Formula & System & Theory & Remark & Result \\
\hline
the gas-phase dissociative electron attachment e⁻ + NbMe4 → NbMe3⁻ + CH3 & - & ωB97M-V//ωB97X-D3(BJ) & not checked against measurements & thermochemical threshold at 0 K 2.21 eV \\
gaseous RuCl3(OH)⁻ & quartet, anion of: trichloro(hydroxo)ruthenium & PBE0-D3(BJ)//ωB97X-D3(BJ) & - & E$_{el}$(doublet) − E$_{el}$(quartet) 0.54 eV \\
Re-for-W substitution in a suspended 2H Janus WSSe monolayer & - & hybrid DFT (HSE06) & a charge is only barely stable & preferred charge state when the Fermi level lies at the middle of the band gap 1 e; q$_{max}$ (stable charge states) 1 e; most negative stable charge state -1 e \\
gaseous GaCl2(PH3)⁻ & singlet, in loosely held pieces, anion of: dichloro(phosphine)gallium & ωB97X-D3(BJ) & - & Hirshfeld charge on Ga -0.04 e; lowest Hirshfeld (stockholder) charge at any one chlorine centre -0.46 e; Hirshfeld charge of the most positive chlorine atom -0.45 e \\